DFT results

r²SCAN+rVV10//rev-vdW-DF2 run on CH3CH2I adsorbed on the W(110) surface (remark: the same calculation in rev-vdW-DF2 missed its lab check on binding energies) finished: ΔG_ads (harmonic approximation, 200 °C, 10 Pa) = -0.35 eV, ΔG_ads (harmonic approximation, 300 °C, 10 Pa) = -0.11 eV, ΔG_ads (harmonic approximation, 400 °C, 10 Pa) = 0.13 eV
PBE0-D3(BJ) run on gas-phase reaction SiCl3(OiPr) → SiHCl3 + Me2CO (remark: not checked against measurements) finished: ΔH‡_298K for a single step = 275.6 kJ/mol, ΔS^‡ for one step at 298 K, 1 bar = -7 J/(mol K)
ωB97X-D3(BJ) run on the gas-phase reaction Ru(C2H5)Cp(CO) + SiH3NHSiH3 → RuH(N(SiH3)2)(C2H5)Cp(CO), second reactant: a molecular model of an imide bridge; surface modeled: silicon nitride (remark: a species has a lower, rearranged form) finished: Ru Hirshfeld charge (product) = 0.44 e
HISS run on monoclinic HfO2 (P2_1/c, no. 14), oxygen self-interstitial, total magnetic moment 0 μB for q = 0 and 1 μB for q = -1 (remark: a lower electronic state was found; one charge is never the lowest (negative U); one vibration describes it poorly; the host also self-traps holes; from an extrapolated curve; such barriers missed their lab check, and real ones can be far lower) finished: Marcus hole-capture barrier, q = -1 = 0.01 eV
PBEsol on HSE06 geometries run on Si2N2O (Cmc21), O on N's site, charge -2, spin 1/2, about C1 symmetry, nucleus: Si with 1 O at 1.71 Å and 2 N at 1.78 to 1.82 Å, 2.58 Å from the atom with the most spin (remark: this charge is never the stable one) finished: spin density integrated over the atom's Voronoi cell = 0.183 electrons
r2SCAN meta-GGA run on V_O–H complex near the a-SiO2/a-InGaZnO4 interface, model 2, 0.5 Å into the a-SiO2 from interface 2 (remark: one site in one model; the passivant doesn't stay bonded at the defect; its depth differs with its charge; this method missed its lab check) finished: O–H separation at charge state +3 = 0.965 Å, O-H stretch harmonic vibrational frequency in the +3 charge state = 3756 1/cm, anharmonic O-H stretch vibration wavenumber, q = +3 = 3582 1/cm, harmonic ν̃(O–D) for defect charge +3 = 2734 1/cm, anharmonic O-D stretch wavenumber at charge state +3 = 2641 1/cm
r2SCAN meta-GGA run on polar o-Hf0.5Zr0.5O2 with 12.5% of the cations replaced by Ce, (111) film, 0% biaxial strain, one Hf14Zr14Ce4O64 SQS (remark: not checked against measurements) finished: εr^S (static, mean) = 26.4, κ along the surface normal of the film (static, fixed strain) = 26.5, orientationally averaged ε∞ = 5.15, long-axis (a) static dielectric constant, strain-clamped = 22.6, strain-clamped static dielectric constant εbb = 28.1, εcc(0) at fixed strain, c being the polar axis = 28.5
r²SCAN+rVV10 run on single Ni atom on freestanding 1H-WS2 monolayer with two adjacent S column vacancies (four S atoms missing) (remark: this method missed its lab check) finished: Eb at the lowest-energy site, relative to the free atom (positive = bound) = 4.17 eV, energy at the top of the pass-through barrier, relative to the atom far from the sheet = -2.30 eV, energy change on moving one Ni atom from the bulk to its most stable site = 0.67 eV, energy of the penetration transition state referenced to bulk Ni = 2.55 eV, energy change from an adatom on the pristine sheet to the most stable site = -1.18 eV, energy at the top of the pass-through path measured from the adatom state on the pristine monolayer = 0.69 eV
r²SCAN ΔSCF on HSE06 geometries run on SiO2/strained-Si0.75Ge0.25(001) (in-plane lattice constant of Si), Si atom (bonded to 3 O at 1.63 to 1.65 Å and 1 Si at 2.47 Å; 1.4 Å from the defect's centre; 5.9 Å into the amorphous SiO2 from the interface) at an O vacancy (charge 0; 5.6 Å into the amorphous SiO2 from the interface) in a stack (remark: atoms' shifts narrowly missed their lab check; one small model of the interface; the alloy is an ordered stand-in; the frozen core made Si's shifts 12% too large in test molecules) finished: Si 2p CLS vs. the same atom with the defect absent = -0.63 eV
ωB97M-V//ωB97X-D3(BJ) run on gas-phase dissociative electron attachment e⁻ + Te(OH)(OiPr) → Te(OH)⁻ + OiPr (remark: not checked against measurements) finished: 0 K thermochemical threshold energy = 0.62 eV
PBE0-D3(BJ) run on gaseous MoCl5(NMe3) finished: μ = 5.37 D, highest occupied molecular orbital eigenvalue, ε_HOMO = -7.26 eV, calculated ΔE_HOMO-LUMO = 2.45 eV, ZPVE = 344.8 kJ/mol, entropy at 298 K and standard pressure = 522 J/(mol K), harmonic ν̃ of the most intense IR band = 395 1/cm
r2SCAN meta-GGA run on InGaZnO4 with an amorphous structure, O atom (bonded to 2 In and 1 Ga; 2.54 Å from the defect) at interstitial H (charge +1; as a hydroxyl; nearest metals In at 2.6 Å, In at 2.7 Å, Ga at 3.0 Å, Ga at 3.0 Å and Zn at 3.4 Å) (remark: not checked against measurements; a learned potential made the glass; without the cell's charged background, about 0.2 eV higher per unit of positive charge; with the core hole its sign may differ) finished: O 1s binding energy shift in the initial-state approximation, relative to the O mean in the pristine film = -0.18 eV, initial-state O 1s core-level shift (CLS) from the same atom's binding energy in the pristine structure = 0.01 eV